{"formula": "ordered MgW0.5Mo0.5", "sg": "P4mm", "xc": "MACE-MPA-0 (machine-learned potential)", "formation energy from the elements [eV atom⁻¹]": 0.25}